DFT results

With PBEsol on HSE06 geometries, we obtain for Cd on Ga's site next to Mn on Ga's site in wurtzite GaN (P63mc) (charge 0, spin 3/2, about Cs symmetry, nucleus: Ga with 4 N at 1.94 to 1.97 Å, 3.17 Å from the atom with the most spin, mean of 2 alike) (remark: the isotropic part lacks core polarization) an isotropic ⁶⁹Ga hyperfine coupling a of 15.1 MHz and an axial ⁶⁹Ga hyperfine coupling b (A∥ = a + 2b) of 0.98 MHz.

Calculations on Ga-site Zn next to Ga-site Zn (Zn_Ga–Zn_Ga) in β-Ga2O3 (charge -1, spin 1/2, on the Ga site with 4 O at a mean 1.84 Å and the Ga site with 4 O at a mean 1.84 Å, about Cs symmetry, nucleus: Ga with 4 O at 1.83 to 1.86 Å, 3.28 Å from the atom with the most spin, mean of 2 alike) with HSE06 (remark: the isotropic part lacks core polarization) yield an isotropic ⁶⁹Ga hyperfine coupling a of -11.8 MHz and an axial ⁶⁹Ga hyperfine coupling b (A∥ = a + 2b) of 0.49 MHz.